r2SCAN with semicore states predicts that an O atom (bonded to 1 Ga and 2 Zn at 1.82 to 1.92 Å) in InGaZnO4 (amorphous, low density, 5.53 g/cm³) (defect-free, quenched sample 6) (remark: such values missed their lab check; a learned potential made the glass) has a quadrupole coupling C_Q of ¹⁷O of -4.43 MHz.